* V₂CSn MAX phase: r2SCAN meta-GGA volume 13.5 Å³/atom
* c-BP, (110) face, thickness t = 9.6 Å: r2SCAN meta-GGA surface energy 2.10 J/m2
* CaCdPb [P6̄2m, no. 189], (101̄0) face, thickness t = 20.0 Å: DFT-LDA work function 2.85 eV
* NiSi [Pmmn], Sb substituting for Si, 1 in 16: r2SCAN meta-GGA substitution energy 2.34 eV
* Bi₄Sb₂S₂Te₇ [P1, no. 1], 2D sheet, 1L nanosheet: DFT-LDA (remark: doubtful) ionization energy 5.64 eV
* beta-As₂Te₃, Ir dopant on a Te site (6-fold site), substitution level 1/21: PET-OMAD-S+D3(BJ) (machine-learned potential) substitution energy 0.71 eV
* Sc₆CuAuAl₄ [I4/mmm, no. 139]: r2SCAN meta-GGA bulk modulus 88 GPa
* Lu₅Ge₃O [P6₃/mcm, no. 193]: v2-sregTM density of states within about 0.4 eV of the Fermi level 0.341 states/eV per atom
* L12 Pt₃Ag [Pm3̄m, no. 221], Ir dopant on a Pt site, substitution level 1/24: BEEF-vdW (remark: doubtful: it includes the strain energy of another functional's geometry) substitution energy 0.70 eV
* AcHO2 [P21], (100) surface, 4.2 Å film: HSE06 hybrid DFT calculated band gap 4.21 eV
* Zn₂SnSe₄ [P4̄2m, no. 111], neutral Zn antisite on the Sn site, 28-atom cell, chemical potentials of the pure elements: WC (remark: doubtful: it includes the strain energy of another functional's geometry) formation energy 1.58 eV
* CrIr [P6̄m2, no. 187], (112̄0) face, thickness t = 6.6 Å: r²SCAN+rVV10 (remark: doubtful: the cells may be in different spin or electronic states, so their differences needn't come from the stated change) surface energy 3.66 J/m2
* CdZn₅O₆ [C2/m, no. 12], neutral O self-interstitial, simulation box of 24 atoms: HSE06 hybrid DFT calculated widest gap near the Fermi level 1.994 eV, calculated gap between filled and empty levels 1.994 eV
* beta-TaNO [P2₁/c, no. 14], P dopant on a N site, substitution level 1/16: HSE06 hybrid DFT calculated widest gap near the Fermi level 2.207 eV, calculated gap between filled and empty levels 2.207 eV; vs experiment: undoped TaNO (P21/c): band gap = 2.5 eV
* HfZr3Co4Ni4Zn4 [P-43m]: r²SCAN+rVV10 density of states within about 0.4 eV of the Fermi level 0.690 states/eV per atom, energy of mixing from ZrCoNiZn and HfCoNiZn in the F-43m structure 0.351 meV/atom
* Sr₂SnI₆ [R3̄m, no. 166], Bi dopant on a Sn site, substitution level 1/4: rVV10 substitution energy 1.31 eV
* Ta6VRu [I4/mmm], W substituting for V, 1 in 4: HISS density of states within about 0.4 eV of the Fermi level 0.691 states/eV per atom
* Ba₂Sr₂Ir₂O₉ [P3̄m1, no. 164]: r2SCAN meta-GGA formation energy -2.05 eV/atom
* SrTa₂V₂O₁₁ [Cm, no. 8], Nb dopant on a vanadium site (site 2 of 2), substitution level 1/4: HSE06 hybrid DFT (remark: doubtful: two programs disagree under PBEsol) substitution energy -0.48 eV
* InGaNAs [Pmc21], O substituting for N, 1 in 8: HSE06 hybrid DFT (remark: doubtful: it includes the strain energy of another functional's geometry) substitution energy -1.93 eV
* CsBaIrH₆ [F4̄3m, no. 216]: vdW-DF3-opt1 (remark: doubtful: it includes the strain energy of another functional's geometry) formation energy -0.54 eV/atom
* ordered In₀.₇₅Al₀.₂₅P₀.₆₂₅Sb₀.₃₇₅ [Pm, no. 6], neutral In vacancy (site 6 of 6), 32-atom cell, chemical potentials of the pure elements: AM05 (remark: doubtful: it includes the strain energy of another functional's geometry) formation energy 3.52 eV
* ScInN2 [P3m1], (11-20) surface, 3.6 Å film: MACE-MPA-0 (machine-learned potential) surface energy 1.22 J/m2
* SrCaGaSi [Amm2, no. 38], Na dopant on a Ca site, substitution level 1/7: r²SCAN+SOC (remark: doubtful: it includes the strain energy of another functional's geometry) substitution energy 1.06 eV